| crystal | case | theory | remark | log10 of the probability of reaction per impinging gas molecule at 300 °C, provided the layer does not block it |
|---|---|---|---|---|
| reaction Ru(acac)2(CO)2* → Ru(acac)2(CO)* + CO* on Ru(0001) precovered with 4.4 C2H5 per nm² | 1.59 nm² cell, acac: acetylacetonate | harmonic transition-state theory on optB88-vdW//rev-vdW-DF2 | the same calculation in rev-vdW-DF2 missed its lab check on clean surfaces' barriers; the layer rearranges into a higher form than its reference, and a lower one may exist; the search may have missed a lower arrangement of the layer; any barrier to entering the layer is left out; may be too fast, as any rise to the separated fragments isn't counted | 0.0 |
| NH3(ads) → NH2(ads) + H(ads) on Mo(321) at a C6H6 precoverage of 1.2 nm⁻² | A = 1.67 nm² | harmonic transition-state theory on optB88-vdW//rev-vdW-DF2 | the same calculation in rev-vdW-DF2 missed its lab check on clean surfaces' barriers; any barrier to entering the layer is left out | 0.0 |